Computed values

SnGaInOx glass (Sn:Ga:In = 73:17:10) / r2SCAN+rVV10 (remark: a learned potential made the glass; this method failed its lab check; its conductivities tend to be low) / Allen-Feldman thermal conductivity at 600 K 0.904 W/mK
amorphous Sn41Zn39Ga20 oxide / r2SCAN+rVV10 (remark: a learned potential made the glass) / average Born dynamical charge of gallium 3.01 e / average Born dynamical charge of oxygen -2.05 e / average Born dynamical charge of tin 4.00 e / average Born dynamical charge of zinc 2.18 e